AM05 gives Sc6Zn2CO [#225] (remark: doubtful: the cell and its end members may not have kept one structure) a Sc3ZnO–Sc3ZnC mixing energy (Pm-3m endmembers as reference) of -32.95 meV/atom.